First-principles data

Sb7P (R3m)
functional: hybrid DFT (HSE06)
calculated E_g: 0.00 eV

magnesium orthosilicate (Imma, No. 74)
functional: hybrid DFT (HSE06)
calculated E_g: 6.27 eV
expt.: Mg2SiO4 (forsterite, Pnma): band gap 7.8 eV